Computed values

Crystal, Symmetry, Theory, Result
PtGeTe, Pca21, DFT (PBEsol), "Voigt–Reuss–Hill shear modulus 68.74 GPa; VRH Young's modulus 174.3 GPa; νH 0.268; longitudinal sound speed in the polycrystalline material 4.498 km s⁻¹; speed of sound (shear waves, polycrystal) 2.534 km s⁻¹; Debye temperature from elastic constants 307.0 K"
MgBe3Po4, P-43m, hybrid DFT (HSE06), "Voigt–Reuss–Hill shear modulus 23.96 GPa; VRH Young's modulus 61.17 GPa; energy relative to the composition-weighted average of BePo and MgPo in their F-43m forms 62.43 meV atom⁻¹; νH 0.277; longitudinal sound speed in the polycrystalline material 3.419 km s⁻¹; speed of sound (shear waves, polycrystal) 1.900 km s⁻¹"
TaRu2In, P4/mmm, PET-MAD-S 1.6 (machine-learned potential), Voigt–Reuss–Hill shear modulus 96.34 GPa; VRH Young's modulus 246.6 GPa; elastic stiffness coefficient c11 353.4 GPa; elastic stiffness coefficient c12 148.4 GPa; elastic stiffness coefficient c13 102.2 GPa; elastic stiffness coefficient c33 284.9 GPa
CuCd2InS4, I-42m, DFT (PBEsol), Voigt–Reuss–Hill shear modulus 21.53 GPa; VRH Young's modulus 58.48 GPa; elastic stiffness coefficient c11 83.79 GPa; elastic stiffness coefficient c12 60.09 GPa; elastic stiffness coefficient c13 60.98 GPa; elastic stiffness coefficient c33 88.03 GPa
Sc4Pd2Ag, R-3m, PET-OMat-S (machine-learned potential), Voigt–Reuss–Hill shear modulus 23.00 GPa; VRH Young's modulus 63.00 GPa; elastic stiffness coefficient c11 111.6 GPa; elastic stiffness coefficient c12 76.79 GPa; elastic stiffness coefficient c13 61.09 GPa; elastic stiffness coefficient c33 106.0 GPa
ordered Mg0.75Zn0.125Hg0.125Se0.75Te0.25, Cm, PET-OMAD-S (machine-learned potential), Voigt–Reuss–Hill shear modulus 13.60 GPa; VRH Young's modulus 37.00 GPa; highest Γ-point phonon frequency of the simulation cell 295.9 cm-1; energy relative to the composition-weighted average of Mg3ZnSe3Te and Mg3HgSe3Te in their Pm forms 0.521 meV atom⁻¹; νH 0.360; longitudinal sound speed in the polycrystalline material 3.805 km s⁻¹
Sc3GeTe2, C2/c, PET-OMat-S (machine-learned potential), "Voigt–Reuss–Hill shear modulus 36.89 GPa; VRH Young's modulus 93.03 GPa; νH 0.261; longitudinal sound speed in the polycrystalline material 4.642 km s⁻¹; speed of sound (shear waves, polycrystal) 2.640 km s⁻¹; Debye temperature from elastic constants 302.1 K"
CaIn2Ir4Ge4, I-42m, DFT (PBEsol), Voigt–Reuss–Hill shear modulus 80.26 GPa; VRH Young's modulus 204.1 GPa; elastic stiffness coefficient c11 263.2 GPa; elastic stiffness coefficient c12 60.56 GPa; elastic stiffness coefficient c13 114.3 GPa; elastic stiffness coefficient c33 238.0 GPa
TaNb3Pt5, Imm2, PET-OMat-S (machine-learned potential), Voigt–Reuss–Hill shear modulus 70.74 GPa; VRH Young's modulus 191.5 GPa; highest Γ-point phonon frequency of the simulation cell 237.8 cm-1; energy relative to the composition-weighted average of Ta4Pt5 and Nb4Pt5 in their I4/mmm forms -1.311 meV atom⁻¹; νH 0.353; longitudinal sound speed in the polycrystalline material 4.426 km s⁻¹
Au8AgIn2, Immm, PET-MAD-S 1.6 (machine-learned potential), "Voigt–Reuss–Hill shear modulus 18.53 GPa; VRH Young's modulus 52.29 GPa; νH 0.411; longitudinal sound speed in the polycrystalline material 2.855 km s⁻¹; speed of sound (shear waves, polycrystal) 1.109 km s⁻¹; Debye temperature from elastic constants 139.8 K"
ordered Ba0.5Sr0.5HBr2, Pm, DFT (r2SCAN), "Voigt–Reuss–Hill shear modulus 9.81 GPa; VRH Young's modulus 25.46 GPa; energy relative to the composition-weighted average of BaHBr2 and SrHBr2 in their Pm forms -1.029 meV atom⁻¹; νH 0.298; longitudinal sound speed in the polycrystalline material 2.924 km s⁻¹; speed of sound (shear waves, polycrystal) 1.569 km s⁻¹"
CaSbO4, P-1, MACE-MPA-0 (machine-learned potential), "Voigt–Reuss–Hill shear modulus 35.94 GPa; VRH Young's modulus 95.22 GPa; νH 0.325; longitudinal sound speed in the polycrystalline material 5.718 km s⁻¹; speed of sound (shear waves, polycrystal) 2.913 km s⁻¹; Debye temperature from elastic constants 396.2 K"